{"formula": "Sr16HgZr7O32", "sg": "#2", "xc": "r2SCAN0", "V/N [Å3/atom]": 15.2}
{"formula": "SnSe", "sg": "Cmc21", "xc": "HSE06+D3", "heat of formation [eV per atom]": -0.50, "experimental value": "SnSe (Pnma): formation enthalpy -88.7 kJ/mol (298.15 K)"}
{"formula": "Nb(SeO3)F3", "sg": "#143", "xc": "r2SCAN+rVV10", "V/N [Å3/atom]": 14.1}
{"formula": "PrGaO3", "sg": "R-3c", "xc": "r2SCAN+U", "V/N [Å3/atom]": 11.6}